{"formula": "hydroxylated α-Al2O3(0001), with 15.3 bridging OH per nm²", "case": "recoil ejection of Al from the surface, kick along the outward normal to the Al atom, which has 6 Al-O bonds to the surface and lies 1.76 Å below the highest atom, 1.37 nm² cell at 0 K", "xc": "DFT-r2SCAN", "mean length of its Al-O bonds to the surface (before the kick) [Å]": 1.88, "Bader charge of the kicked Al (before the kick) [e]": 2.50, "mean Bader charge of the O bonded to it (before the kick) [e]": -1.58}